Crystal; Case; Method; Remark; Isotropic ¹¹⁵In hyperfine coupling [MHz]; Principal ¹¹⁵In hyperfine value (smallest in size) [MHz]; Principal ¹¹⁵In hyperfine value (middle in size) [MHz]; Principal ¹¹⁵In hyperfine value (largest in size) [MHz]
amorphous In-Ga-Zn oxide (In:Ga:Zn = 2:1:2); "In atom (neighbours O at 2.09, 2.12, 2.13, 2.18, 2.18 and 2.26 Å; nearest metal Ga at 2.89 Å; 6.94 Å from the defect) at an O vacancy holding one H (charge 0; as H on metal; the missing O was bonded to 2 In and 2 Zn; nearest metals Zn at 1.9 Å, In at 2.1 Å, In at 2.3 Å, Zn at 2.4 Å and Ga at 2.7 Å)"; HSE06 on r²SCAN geometries; "not checked against measurements; a learned potential made the glass; it may ionize in a larger cell; this method's Ga and In couplings were 30 to 70% too small in two measured radicals; the isotropic part lacks core polarization; this form is never the stable one in HSE06"; 50.3; 49.8; 50.0; 51.3
low-density non-crystalline InGaZnO4 (mass density 5.24 g/cm³); "In atom (neighbours O at 1.98, 2.06, 2.11 and 2.20 Å; nearest metal Ga at 3.34 Å; 4.55 Å from the defect) at an O vacancy (charge +1; the missing O was bonded to 2 Ga and 2 Zn; nearest metals Ga at 1.7 Å, Ga at 1.9 Å, Zn at 2.5 Å, Zn at 3.3 Å and Zn at 3.7 Å)"; HSE06 on r²SCAN geometries; "not checked against measurements; a learned potential made the glass; this method's Ga and In couplings were 30 to 70% too small in two measured radicals; the isotropic part lacks core polarization; this form is never the stable one in HSE06"; 75.1; 72.2; 72.7; 80.2
amorphous mixed oxide of indium, gallium and zinc in the atomic proportions 2:3:1; "In atom (neighbours O at 2.10, 2.11, 2.13, 2.15, 2.26 and 2.29 Å; nearest metal Zn at 2.81 Å; 4.74 Å from the defect) at an O vacancy (charge +1; the missing O was bonded to 1 In, 1 Ga and 2 Zn; nearest metals Zn at 1.9 Å, Zn at 1.9 Å, Ga at 2.0 Å, In at 2.4 Å and In at 3.3 Å)"; HSE06 on r²SCAN geometries; "not checked against measurements; a learned potential made the glass; the structure isn't a minimum in HSE06; this method's Ga and In couplings were 30 to 70% too small in two measured radicals; the isotropic part lacks core polarization; this form is never the stable one in HSE06"; 52.9; 50.8; 51.0; 56.9
amorphous In-Ga-O with In:Ga = 1:1; "In atom (neighbours O at 2.07, 2.10, 2.10, 2.16 and 2.26 Å; nearest metal In at 3.17 Å; 5.02 Å from the defect) at an O vacancy (charge +1; the missing O was bonded to 1 In and 2 Ga; nearest metals In at 1.5 Å, Ga at 1.8 Å, Ga at 3.5 Å, Ga at 3.5 Å and In at 3.5 Å)"; LAK on r²SCAN geometries; "not checked against measurements; a learned potential made the glass; the isotropic part lacks core polarization; this form is never the stable one in HSE06"; 44.6; 41.1; 41.8; 50.8
amorphous In-Ga-Zn oxide (In:Ga:Zn = 3:2:1); "In atom (neighbours O at 2.12, 2.14, 2.16, 2.16 and 2.43 Å; nearest metal Ga at 3.06 Å; 2.77 Å from the defect) at an O vacancy holding one H (charge 0; as H on metal; the missing O was bonded to 1 In, 1 Ga and 1 Zn; nearest metals Ga at 1.9 Å, In at 2.0 Å, Zn at 2.3 Å, In at 2.8 Å and Ga at 3.0 Å)"; LAK on r²SCAN geometries; "not checked against measurements; a learned potential made the glass; it may ionize in a larger cell; the isotropic part lacks core polarization; this form is never the stable one in HSE06"; 769; 742; 745; 821
amorphous In-Ga-Zn oxide (In:Ga:Zn = 5:1:6); "In atom (neighbours O at 2.07, 2.10, 2.14 and 2.14 Å; nearest metal Zn at 3.01 Å; 2.26 Å from the defect) at an O vacancy (charge +1; the missing O was bonded to 3 In and 1 Zn; nearest metals Zn at 1.8 Å, In at 2.3 Å, In at 2.5 Å, In at 2.8 Å and In at 2.9 Å)"; LAK on r²SCAN geometries; "not checked against measurements; a learned potential made the glass; it may ionize in a larger cell; the isotropic part lacks core polarization; this form is never the stable one in HSE06"; 1138; 1093; 1096; 1226
amorphous mixed oxide of indium, gallium and zinc in the atomic proportions 1:1:2; "In atom (neighbours O at 2.10, 2.12, 2.23, 2.24 and 2.26 Å; nearest metal Ga at 3.11 Å; 1.98 Å from the defect) at an O vacancy holding one H (charge 0; as H on metal; the missing O was bonded to 1 In, 1 Ga and 2 Zn; nearest metals In at 2.0 Å, In at 2.0 Å, Zn at 2.1 Å, Ga at 2.6 Å and Zn at 3.3 Å)"; LAK on r²SCAN geometries; "not checked against measurements; a learned potential made the glass; it may ionize in a larger cell; the isotropic part lacks core polarization; this form is never the stable one in HSE06"; 1343; 1297; 1305; 1426
amorphous mixed oxide of indium, gallium and zinc in the atomic proportions 4:2:3; "In atom (neighbours O at 2.08, 2.15, 2.16, 2.22 and 2.25 Å; nearest metal In at 3.00 Å; 2.14 Å from the defect) at an O vacancy (charge +1; the missing O was bonded to 3 In; nearest metals In at 2.1 Å, In at 2.1 Å, In at 2.5 Å, Zn at 2.9 Å and In at 3.3 Å)"; LAK on r²SCAN geometries; "not checked against measurements; a learned potential made the glass; it may ionize in a larger cell; the isotropic part lacks core polarization; this form is never the stable one in HSE06"; 981; 936; 940; 1068